Computed values

formula  space group  case  functional  remark  result
(110)-oriented orthorhombic Hf2ZrCoCu2Al3 surface  Amm2, #38  3.7 Å film  r2SCAN+rVV10  doubtful: it includes the strain energy of another functional's geometry  E_surf 2.45 J/m^2
monoclinic Tl2ZnI4  P2_1, #4  neutral V_Tl (site 1 of 2), 28-atom cell  DFT (r2SCAN)  -  mean outward displacement of first-shell atoms from the defect site 0.059 angstrom; largest atomic shift in the host crystal 0.316 angstrom
monoclinic Ca8As4BrClI2  P2/m, #10  -  DFT (PBEsol)  doubtful: it relaxed to a cell whose proportions differ from the given one's by over 8%  formation energy from the elements -1.58 eV per atom
(100)-oriented tetragonal SrRh2SiAs surface  I4mm, #107  6.2 Å film  DFT (r2SCAN)  -  mean nearest-neighbour distance 2.497 angstrom; slab thickness between the outermost nuclei 4.787 angstrom; minimum interatomic distance 2.254 angstrom
(100)-oriented orthorhombic Ca2Pt2Ge surface  Fdd2, #43  9.7 Å film  optB88-vdW  doubtful: it includes the strain energy of another functional's geometry  E_surf 1.23 J/m^2
rhombohedral Eu3B2O6  R-3c, #167  Al_B, 1 in 8  DFT (r2SCAN)  -  total spin magnetic moment of the cell 82 μB; highest spin magnetic moment among all atomic sites 6.701 μB
monoclinic La2CoPtO6  P2_1/c, #14  neutral V_O (site 2 of 3), 40-atom cell  r2SCAN+rVV10  -  total spin magnetic moment of the cell 12 μB; highest spin magnetic moment among all atomic sites 2.550 μB
monoclinic Hg4Se3S  Cm, #8  -  DFT (PBEsol)  -  volumetric mass density 7.954 g/cm^3; mean nearest-neighbour distance 2.602 angstrom; unit-cell edge length a 15.87 angstrom; unit-cell edge length b 4.293 angstrom; c-axis length 7.428 angstrom; angle β between the conventional lattice vectors a and c 117.9 °
Y3Sc3In2N8  P2/m  -  DFT (r2SCAN)  -  B0 186 GPa
tetragonal GdYNb2O8  I-4m2, #119  -  DFT (r2SCAN)  -  V/N 14.8 Å^3/atom
tetragonal V4MnAl  P4/mmm, #123  -  PET-OMat-S (machine-learned potential)  -  lowest zone-center optical phonon frequency (negative if imaginary) 130.9 1/cm
hexagonal Mo4InGeC2  P-6m2, #187  -  DFT (LDA)  -  density of states within about 0.4 eV of the Fermi energy 0.585 states/eV per atom
IrGe4  C2/c  neutral Ir vacancy, 30-atom cell  HISS  doubtful: the cells may differ in a second way, such as a distortion that only some of them made, so their differences needn't come from the stated change  density of states within about 0.4 eV of the Fermi energy 0.225 states/eV per atom
monoclinic VMo3Ge5Si3  Pm, #6  neutral Vac_Si (next to 3 Ge, 4 Mo, 2 Si and 1 V), 24-atom cell  DFT (r2SCAN)  -  mean outward displacement of first-shell atoms from the defect site 0.016 angstrom; largest atomic shift in the host crystal 0.083 angstrom
tetragonal FeIr9Rh2  P4/mmm, #123  Cu_Rh, 1 in 8  DFT (r2SCAN)  doubtful  total spin magnetic moment of the cell 14.08 μB
trigonal Li2TeF6  P-31m, #162  -  HSEsol  doubtful  effective mass of electrons 1.30 m_e
BaFe2Si2  I4/mmm  -  DFT (PBEsol)  -  formation energy from the elements -0.37 eV per atom
MgSn3O4  -  neutral V_Mg in a sheet, 32-atom cell  DFT (LDA)  -  total spin magnetic moment of the cell 2 μB; highest spin magnetic moment among all atomic sites 0.326 μB
tetragonal Hf2Ge  I4/mcm, #140  Sb_Ge, 1 in 8  r2SCAN+SOC  -  density of states within about 0.4 eV of the Fermi energy 0.376 states/eV per atom
Bi2Si2O7  C2/m  (110) surface, 16.7 Å film  SevenNet-0+D3(BJ) (machine-learned potential)  -  E_surf 0.79 J/m^2
hexagonal La2Ni2SbP  P-6m2, #187  Au_Ni (next to 3 Sb), 1 in 8  DFT (r2SCAN)  -  density of states within about 0.4 eV of the Fermi energy 0.547 states/eV per atom
WTiO4  I-4m2  N substituting for O (next to 2 Ti and 1 W), 5% N  DFT (r2SCAN)  doubtful: the cells may differ in a second way, such as a distortion that only some of them made, so their differences needn't come from the stated change  unit-cell edge length a 3.894 angstrom; c-axis length 9.009 angstrom; change in average atomic volume 4.151 %
triclinic H3CdSI3  P1, #1  two-dimensional (2D) nanosheet, 2 layers  r2SCAN+D3(BJ)  doubtful  E_vac − E_VBM 5.54 eV
(010)-oriented orthorhombic YPdGa2 surface  Cmcm, #63  10.0 Å film  DFT (r2SCAN)  -  mean nearest-neighbour distance 2.672 angstrom; slab thickness between the outermost nuclei 8.034 angstrom; minimum interatomic distance 2.536 angstrom
(100)-oriented monoclinic Ca2Ni2Ge surface  C2/c, #15  8.9 Å film  DFT (PBEsol)  -  E_surf 1.00 J/m^2
orthorhombic HfTa5Mo6  Immm, #71  neutral Hf_Ta (site 1 of 3), 24-atom cell  DFT (r2SCAN)  -  mean outward displacement of first-shell atoms from the defect site 0.035 angstrom; largest atomic shift in the host crystal 0.036 angstrom
(010)-oriented monoclinic In3BiTe surface  P2_1/m, #11  4.7 Å film  vdW-DF-cx  doubtful: it includes the strain energy of another functional's geometry  E_surf 0.37 J/m^2
(100)-oriented tetragonal Ti2Ga5 surface  P4/mbm, #127  13.6 Å film  PBEsol+D3(BJ)+SOC  -  E_vac − EF 3.93 eV
Hf4S2Se5Te  Pm  Bi substituting for Se (site 4 of 5), 1 in 20  SevenNet-0+D3(BJ) (machine-learned potential)  -  ΔE_sub 2.27 eV
V2MoCr  Fm-3m  (110) surface, 8.4 Å film  MS0  -  density of states within about 0.2 eV of the Fermi energy 1.055 states/eV per atom
BeTl2GeTe4  I-42m  -  PET-OMat-S (machine-learned potential)  -  B0 23 GPa
rhombohedral HfZr7C4N  R3m, #160  -  r2SCAN+SOC  doubtful: it includes the strain energy of another functional's geometry  formation energy referenced to the R-3m phases of Hf8C4N and Zr8C4N -0.779 meV/atom